Simulation summary

Calculations on the junction between β-(Al₀.₃₇₅Ga₀.₆₂₅)₂O₃ and β-Al₀.₅In₀.₂₅Ga₁.₂₅O₃ on β-Ga₂O₃(2̄01) with a dielectric-dependent hybrid + SOC (remark: this method failed a lab check: barrier for holes) yield a hole barrier from the first layer into the second of -0.268 eV. Calculations on WNi₄ on an AlGaAs₂(110) substrate with r2SCAN meta-GGA yield an interface energy of 0.98 J/m². Calculations on β-Al1.5Ga0.5O3/β-AlGaO3 on β-Al1.5Ga0.5O3(−201) with a dielectric-dependent hybrid + SOC yield an electron barrier from the first layer into the second of -0.414 eV, a calculated first layer's gap of 7.043 eV and a calculated second layer's gap of 6.459 eV. With r2SCAN+rVV10 with HSE06 band edges, we obtain for antifluorite Na₂Te(110) on an orthorhombic LaYO₃(100) substrate a valence offset (film less substrate) of 1.43 eV and a conduction offset (film less substrate) of -2.20 eV. Calculations on SiO₁.₄₅N₀.₃₆ deposited on InAs with dielectric-dependent PBE0 (remark: a learned potential made the glass; this method failed its lab check) yield a calculated insulator gap of 7.398 eV. With r2SCAN+rVV10, we obtain for the Sb(0001)–CaTiO₃(100) interface (remark: this method failed a lab check: a work of adhesion's change between two substrates) a work of separation of 0.36 J/m² and a work of adhesion (at most twice the metal's surface energy) of 0.36 J/m². Calculations on I4/mmm Sr4P2O(110) on P42/mnm GeO2(110) with r2SCAN+rVV10 with HSE06 band edges yield a valence offset (film less substrate) of 3.81 eV and a conduction offset (film less substrate) of 1.96 eV. Calculations on FePt on a Ge(001) substrate with r2SCAN with HSE06 band edges (remark: this method failed its lab check) yield an electron barrier of 0.68 eV and a hole barrier of -0.03 eV.